{"compound": "Zr-Ru-Pd compound Zr5Ru4Pd", "space_group": "P4/mmm", "method": "r2SCAN", "states at the Fermi level per eV per atom of its element (Zr 4d)": 0.55, "states at the Fermi level per eV per atom of its element (Ru 4d)": 0.30, "states at the Fermi level per eV per atom of its element (Pd 4d)": 0.40}
{"compound": "C15H17NO3", "space_group": "P21", "method": "r²SCAN+rVV10", "electrons per atom (filled shells, C 2p)": 2.8, "band centre from the valence band top (filled shells, C 2p) [eV]": -4.78, "electrons per atom (filled shells, H 1s)": 0.7, "band centre from the valence band top (filled shells, H 1s) [eV]": -5.32, "electrons per atom (filled shells, O 2p)": 4.4, "band centre from the valence band top (filled shells, O 2p) [eV]": -3.75}
{"compound": "lanthanum nickel gold arsenide La2Ni3AuAs4", "space_group": "P-4m2", "method": "r2SCAN", "permittivity at 633 nm (ε1)": 2.4, "permittivity at 633 nm (ε2)": 16}
{"compound": "Mg-Ir-Ag-In compound Mg5Ir2AgIn2", "space_group": "P4/mbm", "method": "r2SCAN", "reflectance (450 nm) [%]": 56, "reflectance (550 nm) [%]": 62, "reflectance (633 nm) [%]": 64, "reflectance (650 nm) [%]": 64}